DFT results

DFT-LDA predicts that ordered Mg0.4Zn0.6S0.8Te0.2 (space group No. 160) (remark: doubtful: it includes the strain energy of another functional's geometry) has an E_form of -0.92 eV/atom. HSE predicts that Au5 Cd1 (space group No. 189) (remark: doubtful: it includes the strain energy of another functional's geometry) has an E_form of -0.11 eV/atom. In experiments on CaSi2 (C12, R-3m), the formation enthalpy is -151 kJ/mol (298 K). TPSS predicts that EuGe2-type CaSi2 (space group P-3m1) has an E_form of -0.40 eV/atom. SevenNet-0 (machine-learned potential) predicts that ordered Ba0.5Sr0.25Ca0.25O2 (space group No. 71) has an E_form of -1.85 eV/atom. DFT-LDA gives Ir3 Ru1 (space group No. 221) (remark: doubtful: it includes the strain energy of another functional's geometry) an E_form of -0.02 eV/atom. r²SCAN gives Ga4PAs2Sb (space group Pmm2) an E_form of -0.39 eV/atom. SCAN gives Cu1 S2 Y1 (space group No. 156) (remark: doubtful: it includes the strain energy of another functional's geometry) an E_form of -1.61 eV/atom. HSE predicts that Ag1 In1 Se3 Sr1 (space group No. 63) has an E_form of -0.96 eV/atom. HSE gives Al1 Cu1 Ga1 (space group No. 129) (remark: doubtful: it includes the strain energy of another functional's geometry) an E_form of -0.12 eV/atom. HSE predicts that Ag1 Mg1 Pd1 Zn1 (space group No. 216) (remark: doubtful: it includes the strain energy of another functional's geometry) has an E_form of -0.47 eV/atom. HSE gives Ac4 N2 O3 (space group No. 12) (remark: doubtful: it includes the strain energy of another functional's geometry) an E_form of -2.28 eV/atom. SCAN+rVV10 predicts that Pb3 Se3 Te1 Zn1 (space group No. 160) (remark: doubtful: it includes the strain energy of another functional's geometry) has an E_form of -0.44 eV/atom.